crystal  symmetry  system  theory  remark  result
P2 Sc1 Ta1  P-3m1, trigonal  +3% biaxial strain parallel to (0001)  PBEsol  -  lattice constant a 3.713 Å; lattice constant c 11.76 Å; density 6.806 g/cm³; mean distance to the nearest neighbour 2.559 Å; shortest distance from Sc to its first shell of neighbours 2.591 Å; longest distance from Sc to its first shell of neighbours 2.708 Å
ScGaN2  P3m1  on the lattice of ScAlN2  PBEsol  without LO-TO splitting  top optical phonon 641 cm-1
Bi1 Fe4 Na1 O8  R3m, rhombohedral  -  PBE  not the ground state  volume 11.8 Å³/atom
Hf1 N3 Ti1 V1  P3m1, trigonal  +0.8% biaxial strain parallel to (11-20)  PBE  doubtful  density of states within about 0.2 eV of the Fermi level 0.522 states/eV per atom; energy relative to the unstrained cell 2.052 meV/atom; mean in-plane stress, positive in tension 4.119 GPa